First-principles data

Formula; Symmetry; System; Theory; Result
Al4 Cu1 Ru1 W2; Pmm2, no. 25; Cu_Al⁰ (next to 8 Al and 4 W), simulation box of 32 atoms; DFT (PBEsol); DOS near EF (about ±0.4 eV) 0.600 states/eV per atom
SnSi13; I-4m2; neutral H interstitial, 28-atom cell, Sn-rich; r2SCAN meta-GGA; formation energy 1.54 eV
Ir6SnGe; I-42m; -; r2SCAN meta-GGA; volume 15.0 A^3/atom
Ag1 Pd3; Pm3̄m, no. 221; (111) face, 11.3 Å thick layer; SevenNet-0 (machine-learned potential); γ_surf 1.23 J/m^2